{"compound": "ScGa3N4", "space_group": "Cm", "method": "DFT (r2SCAN)", "K0 [GPa]": 178}
{"compound": "L10 PdAu", "method": "DFT (r2SCAN)", "K0 [GPa]": 171}
{"compound": "lanthanum titanium nitride (LaTiN2)", "space_group": "Pmmn", "method": "DFT (r2SCAN)", "theoretical density [g/cm³]": 6.37, "energy relative to competing phases [meV atom⁻¹]": 22, "atomization energy per atom [eV per atom]": 6.26, "density of states at the Fermi level [per eV per atom]": 0.39}
{"compound": "ordered Hf0.25Zr0.75SnO3", "space_group": "Pc", "method": "DFT (r2SCAN)", "theoretical density [g/cm³]": 6.05, "atomization energy per atom [eV per atom]": 6.30}
{"compound": "α-quartz GeO2", "space_group": "P3221", "system": "(0001) surface", "method": "DFT (r2SCAN)", "valence band maximum below the vacuum level [eV]": 8.70}
{"compound": "palladium telluride (Pd4Te)", "space_group": "P-421c", "method": "DFT (r2SCAN)", "net spin moment [μB per atom]": 0.00}
{"compound": "C15 HfW2(210)", "space_group": "Fd-3m", "method": "DFT (PBEsol)", "work function [eV]": 3.94}
{"compound": "rhodium copper hydride (RhCu3H)", "space_group": "Imma", "method": "DFT (r2SCAN)", "formation enthalpy [eV per atom]": -0.01}
{"compound": "Ti2BN(110)", "space_group": "I41/amd", "method": "DFT (r2SCAN)", "work function [eV]": 3.59}
{"compound": "molybdenum oxide (Mo2O5)", "space_group": "C2/m", "method": "r2SCAN+U", "oxygen evolution overpotential η [V]": 1.59, "ΔG_O* − ΔG_OH* [eV]": 0.55, "OH adsorption free energy [eV]": 0.72, "absolute deviation of the OH* → O* reaction free energy from 1.6 eV [eV]": 1.05}
{"compound": "scandium telluride (Sc2Te3)", "space_group": "R-3c", "method": "r2SCAN+rVV10", "formation enthalpy [eV per atom]": -1.41}
{"compound": "B3C2N5", "space_group": "P3m1", "method": "hybrid DFT (HSE06)", "calculated band gap Eg [eV]": 1.12}
{"compound": "B2AsP", "space_group": "Cmmm", "method": "hybrid DFT (HSE06)", "calculated band gap Eg [eV]": 1.15}
{"compound": "tantalum technetium germanide (Ta11TcGe24)", "space_group": "C2", "method": "DFT (r2SCAN)", "net spin moment [μB per atom]": 0.00}
{"compound": "iridium aluminum silicide (IrAlSi)", "space_group": "Pbca", "method": "DFT (r2SCAN)", "formation enthalpy [eV per atom]": -0.81}
{"compound": "BaAgScSeS2", "space_group": "P21/m", "method": "DFT (r2SCAN)", "net spin moment [μB per atom]": 0.00}
{"compound": "Pb4Ho3ScO14", "space_group": "R-3m", "method": "DFT (r2SCAN)", "atomic volume [Å3/atom]": 13.4}
{"compound": "CsTaTeO6", "space_group": "P4122", "method": "DFT (PBEsol)", "net spin moment [μB per atom]": 0.00}
{"compound": "SrCaFeAlO5", "space_group": "P212121", "method": "hybrid DFT (HSE06)", "calculated minimum direct energy gap [eV]": 3.30}
{"compound": "Pb11In6SnTe12I6", "space_group": "P2", "method": "r2SCAN+rVV10", "theoretical density [g/cm³]": 6.94, "energy relative to competing phases [meV atom⁻¹]": 42, "atomization energy per atom [eV per atom]": 3.02}
{"compound": "HfCd", "space_group": "P-3m1", "system": "(0001) surface", "method": "DFT (r2SCAN)", "work function [eV]": 4.54}
{"compound": "La3CBi", "space_group": "Pnma", "system": "(111) surface", "method": "DFT (r2SCAN)", "work function [eV]": 2.70}
{"compound": "AlTe3", "space_group": "Ibam", "system": "(010) surface", "method": "r2SCAN+D4", "remark": "perhaps lowered by a distortion", "surface energy per unit area [J/m2]": 0.14}
{"compound": "CsNaLiGaAs2", "space_group": "Pbcm", "method": "HSE06+D3", "atomic volume [Å3/atom]": 23.1}
{"compound": "Ca5CuO6", "space_group": "C2/m", "system": "(111) surface", "method": "r2SCAN+U+rVV10", "surface energy per unit area [J/m2]": 1.07}
{"compound": "niobium lead carbide (Nb7Pb2C6)", "space_group": "P-3m1", "method": "DFT (r2SCAN)", "formation enthalpy [eV per atom]": -0.52}
{"compound": "GdHf7HO15", "space_group": "P1", "method": "DFT (r2SCAN)", "theoretical density [g/cm³]": 9.60, "energy relative to competing phases [meV atom⁻¹]": 37, "atomization energy per atom [eV per atom]": 7.49}
{"compound": "hafnium mercury nitride (Hf3Hg2N2)", "space_group": "R-3m", "method": "r2SCANh", "net spin moment [μB per atom]": 0.00}
{"compound": "NH4Cd2F5", "space_group": "P21/m", "method": "r2SCAN+rVV10", "atomic volume [Å3/atom]": 10.0}
{"compound": "Ba3Ni6V2O8(AsO4)4", "space_group": "P1", "method": "r2SCAN+U", "theoretical density [g/cm³]": 5.14, "energy relative to competing phases [meV atom⁻¹]": 0}
{"compound": "CsBa24O24", "space_group": "Cmmm", "method": "r2SCAN+rVV10", "rigidity modulus [GPa]": 11, "elastic modulus [GPa]": 28}
{"compound": "lithium hafnium nitride (Li8Hf7N12)", "space_group": "C2/m", "method": "DFT (r2SCAN)", "theoretical density [g/cm³]": 8.60, "energy relative to competing phases [meV atom⁻¹]": 22, "atomization energy per atom [eV per atom]": 5.77}